First-principles data

crystal	symmetry	system	functional	result
Cu₂MnGeS₄	I-42m	at 300 K	r2SCAN	3rd-order/2nd-order force ratio in percent for thermal displacements with classical statistics 21; 4ph percentage of the scattering rate of heat-carrying modes 17; wave-like tunneling share of κL in percent 3
calcium orthostannate (Ca₂SnO₄)	Pbam	-	r2SCAN	most intense Raman peak 599 cm⁻¹; percentage share of the strongest Raman line in the spectrum's area 62; Raman efficiency dS/dΩ of the most intense line 150 ×10⁻⁹ per cm per sr; Raman efficiency summed over all modes 240 ×10⁻⁹ per cm per sr; average electronic dielectric constant 3.66
zinc-blende CdS	F-43m	electrons	HSE06 with spin–orbit coupling	Seebeck coefficient (1e+18 cm⁻³ doping, 300 K) -269 μV/K; Seebeck coefficient (1e+19 cm⁻³ doping, 300 K) -104 μV/K; Seebeck coefficient (1e+20 cm⁻³ doping, 300 K) -27 μV/K
Mg2ZnS3	Cc	-	r2SCAN	static relative permittivity 7.0